| compound | space group | case | method | remark | surface energy per unit area [J m-2] |
|---|---|---|---|---|---|
| (101̄0)-oriented rhombohedral Sc₂SiTe surface | R3̄m | 3.4 Å slab | DFT-PBEsol | - | 1.36 |
| (100)-oriented tetragonal B₂V₂Zr surface | I4/mmm | 8.5 Å slab | DFT-PBEsol | - | 3.35 |
| (010)-oriented monoclinic BaPd₂SbSn surface | P2₁/m | 9.3 Å slab | r2SCAN+SOC | doubtful: it includes the strain energy of another functional's geometry | 0.77 |
| (110)-oriented Heusler InNi₂U surface | - | 4.5 Å slab | LDA+SOC | doubtful: it includes the strain energy of another functional's geometry | 1.64 |
| Ta2NbWC2 | P3m1 | (11-20) surface, 9.3 Å film | r2SCAN+SOC | doubtful: it includes the strain energy of another functional's geometry | 3.58 |
| (100)-oriented tetragonal As₂Np surface | P4/nmm | 3.9 Å slab | DFT (LDA) | doubtful: it includes the strain energy of another functional's geometry | 1.47 |
| (010)-oriented orthorhombic AlIrLa surface | Pnma | 4.2 Å slab | DFT-r2SCAN | - | 0.94 |
| SrNiO3 | P63mc | (10-10) surface, 13.9 Å film | SOGGA | doubtful: it includes the strain energy of another functional's geometry | 0.65 |
| Ba2Pt2In | C2/c | (010) surface, 9.3 Å film | DFT-r2SCAN | - | 0.82 |
| RuIr4 | I4/m | (110) surface, 17.1 Å film | SCAN+rVV10 | doubtful: it includes the strain energy of another functional's geometry | 3.93 |
| (001)-oriented orthorhombic Hf₂N surface | Pnnm | 8.0 Å slab | optB88-vdW | doubtful: it includes the strain energy of another functional's geometry | 2.55 |
| In2PSb | Amm2 | (110) surface, 9.1 Å film | DFT-PBEsol | - | 0.34 |
| (0001)-oriented hexagonal AmCl₃ surface | P6₃/m | 8.2 Å slab | DFT-r2SCAN | doubtful: it includes the strain energy of another functional's geometry | 0.23 |
| (110)-oriented tetragonal AuCu₂ surface | I4/mmm | 10.8 Å slab | DFT-r2SCAN | - | 1.23 |
| Ca2CdSb2 | Pnma | (110) surface, 7.7 Å film | DFT-HSE06 | - | 0.77 |
| (100)-oriented monoclinic BiOsSe surface | P2₁/c | 12.0 Å slab | DFT-r2SCAN | - | 1.08 |
| L12 AuCu3 | Pm-3m | (311) surface, 6.7 Å film | PET-OMAD-S (machine-learned potential) | - | 1.69 |
| (112̄0)-oriented rhombohedral AlCoLa₂O₆ surface | R3̄ | 5.4 Å slab | DFT-HSE06 | - | 1.12 |
| (010)-oriented monoclinic C₂PS₃Y₆ surface | C2/m | 11.3 Å slab | TM | doubtful: it includes the strain energy of another functional's geometry | 2.02 |
| (100)-oriented orthorhombic HgS₃Se₂Zn₄ surface | Imm2 | 7.9 Å slab | HISS | doubtful: it includes the strain energy of another functional's geometry | 0.40 |
| InAlSe2 | Cc | (010) surface, 13.0 Å film | PET-OMAD-S (machine-learned potential) | - | 0.26 |
| Ag4Zn5 | I4/mmm | (100) surface, 16.5 Å film | DFT (LDA) | doubtful: it includes the strain energy of another functional's geometry | 1.71 |
| YScN2 | I41/amd | (110) surface, 16.6 Å film | PET-OMAD-S+D3(BJ) (machine-learned potential) | - | 2.95 |
| (112̄0)-oriented trigonal Cu₂LaO₄Y surface | P3̄m1 | 3.7 Å slab | vdW-DF3-opt2 | doubtful: it includes the strain energy of another functional's geometry | 0.79 |